Simulation summary

1. MgLaIr2Ge2 (magnesium lanthanum iridium germanide) in No. 164, Zr substituting for La (ZrLa), 1/6 substitution: PBEsol (remark: doubtful) ΔE_sub 2.87 eV
2. Mg2SnZnO4 (magnesium tin zinc oxide) in No. 6, Al substituting for Sn (AlSn), 1/4 substitution: LDA (remark: doubtful: it includes the strain energy of another functional's geometry) ΔE_sub -4.13 eV
3. ErMn2Ge2 (erbium manganese germanide) in No. 139, (100) surface, 3.9 Å thick film: PET-OMat-S (machine-learned potential) surface formation energy 1.57 J/m2
4. Rb2TiBrI5 in No. 107, neutral vacant Ti site (VTi), 36-atom supercell, referenced to the pure elements: LDA (remark: doubtful: it includes the strain energy of another functional's geometry) formation energy 4.47 eV
5. Y4Zn3Al in R-3m, (10-10) surface, 4.3 Å film: r²SCAN+D3(BJ) surface formation energy 1.42 J/m2
6. MgPt5Pd2 in I4/mmm, (100) surface, 5.8 Å film: r2SCAN surface formation energy 2.03 J/m2
7. ZrSeTe, isolated sheet: PBEsol work function 4.96 eV
8. CaCdI4 (calcium cadmium iodide) in No. 12, neutral interstitial O (O_i), 36-atom supercell, referenced to the pure elements: HSE06+D3(BJ) (remark: doubtful: it includes the strain energy of another functional's geometry) formation energy -0.29 eV